Calculated properties

| compound | case | functional | shortest intermolecular Zn···C distance [Å] |
|---|---|---|---|
| solid Zn4(C4H10NO)3(OMe)(Me)4 (C4H10NO has SMILES CCN([O-])CC) | molecular crystal, space group R3, 1 formula unit per primitive cell | rev-vdW-DF2 | 4.37 |